Computed values

compound	symmetry	case	theory	result
LaNiRuSn2	I-4m2	-	r²SCAN	out-of-plane (c-axis) ρλ product 11.90 10⁻¹⁶ Ω m²
Pd2CuAl3	P4/mmm	-	PBEsol	out-of-plane (c-axis) ρλ product 14.31 10⁻¹⁶ Ω m²
RhPtNiAl3	P3m1	biaxially strained by -1.5% in the (0001) plane	PBEsol	out-of-plane (c-axis) ρλ product 8.387 10⁻¹⁶ Ω m²; elastic strain energy 7.079 meV per atom; direction-averaged in-plane stress σ_ip (positive for tension) -5.825 GPa
MgZnGa	P63/mmc	-	PBEsol	out-of-plane (c-axis) ρλ product 6.660 10⁻¹⁶ Ω m²
BaZn2	P6/mmm	-	r²SCAN	out-of-plane (c-axis) ρλ product 13.46 10⁻¹⁶ Ω m²
Zr2ZnGe	P4/mmm	-	PBEsol	out-of-plane (c-axis) ρλ product 22.46 10⁻¹⁶ Ω m²
Rh5Cu	P4/mmm	-	r²SCAN	out-of-plane (c-axis) ρλ product 6.052 10⁻¹⁶ Ω m²
Sr2AgZn	P4/mmm	-	r²SCAN	out-of-plane (c-axis) ρλ product 11.81 10⁻¹⁶ Ω m²
Nb2Au	I4/mcm	-	r²SCAN	out-of-plane (c-axis) ρλ product 11.63 10⁻¹⁶ Ω m²
VTaSi	P4/nmm	-	PBEsol	out-of-plane (c-axis) ρλ product 22.04 10⁻¹⁶ Ω m²
CaAg3Zn2	P6/mmm	-	r²SCAN	out-of-plane (c-axis) ρλ product 8.196 10⁻¹⁶ Ω m²
Ti2LiSb3	P-4m2	on the lattice of Ti2ZnSb3	r²SCAN	out-of-plane (c-axis) ρλ product 42.91 10⁻¹⁶ Ω m²
TaVN	P-3m1	on the lattice of TaNbN	r²SCAN	out-of-plane (c-axis) ρλ product 12.38 10⁻¹⁶ Ω m²
Zr2VC3	I4/mmm	in the Zr2TiC3 lattice	PBEsol	out-of-plane (c-axis) ρλ product 11.93 10⁻¹⁶ Ω m²
CaZrIr2Al	I-4m2	-	r²SCAN	out-of-plane (c-axis) ρλ product 15.43 10⁻¹⁶ Ω m²
Ca2LaAlN	P4/mmm	in the Ca2LaInN lattice	PBEsol	out-of-plane (c-axis) ρλ product 15.83 10⁻¹⁶ Ω m²
Ru2Ag	R32	-	r²SCAN	out-of-plane (c-axis) ρλ product 12.54 10⁻¹⁶ Ω m²
Ta2Pt2In	I4/mmm	-	PBEsol	out-of-plane (c-axis) ρλ product 26.86 10⁻¹⁶ Ω m²
Ti3Au	I4/mmm	-	PBEsol	out-of-plane (c-axis) ρλ product 13.14 10⁻¹⁶ Ω m²
La2Pd2SnAs	P-6m2	in the La2Pd2GeAs lattice	PBEsol	out-of-plane (c-axis) ρλ product 28.85 10⁻¹⁶ Ω m²
ReB2-type ruthenium diboride	P63/mmc	-	PBEsol	out-of-plane (c-axis) ρλ product 7.579 10⁻¹⁶ Ω m²
BaPdGa	P4/nmm	-	PBEsol	out-of-plane (c-axis) ρλ product 25.47 10⁻¹⁶ Ω m²
Sc2TiRh3	P4/mmm	-	PBEsol	out-of-plane (c-axis) ρλ product 8.253 10⁻¹⁶ Ω m²
Au3Al	P4/mmm	-	PBEsol	out-of-plane (c-axis) ρλ product 8.957 10⁻¹⁶ Ω m²